Simulation summary

4H-SiC in P63mc, Al on Si's site next to Mg on Si's site, 4H polytype, charge -1, spin 1, on the hexagonal site of Si and the quasi-cubic site of Si, about Cs symmetry, nucleus: Si with 4 C at 1.85 to 1.89 Å, 3.84 Å from the atom with the most spin, mean of 2 alike
functional: DFT-HSE06
remark: the isotropic part lacks core polarization
principal ²⁹Si hyperfine value (smallest in size): 13.1 MHz
principal ²⁹Si hyperfine value (middle in size): 14.3 MHz
principal ²⁹Si hyperfine value (largest in size): 15.0 MHz